Crystal; System; Functional; Remark; Isotropic component of the germanium-73 hyperfine tensor [MHz]; ⁷³Ge axial hyperfine parameter b (defined by A∥ = a + 2b) [MHz]
α-Ge; substitutional Au atom, at the measured lattice, charge -2, spin 1/2, about Cs symmetry, nucleus: Ge with 3 Ge at 2.41 to 2.46 Å and 1 Au at 2.42 Å, 3.89 Å from the atom with the most spin, mean of 2 alike; HSE06; "sensitive to the k-mesh; the isotropic part lacks core polarization"; -17.2; -2.41